Computed values

| Formula | Symmetry | System | Method | Density of states within about 0.2 eV of the Fermi level [states/eV per atom] | Energy relative to the unstrained cell [meV/atom] | Mean in-plane stress, positive in tension [GPa] |
|---|---|---|---|---|---|---|
| Hf₂Si | I4/mcm | -1.2% biaxial strain in the (001) plane | PBEsol | 0.439 | 5.324 | -3.874 |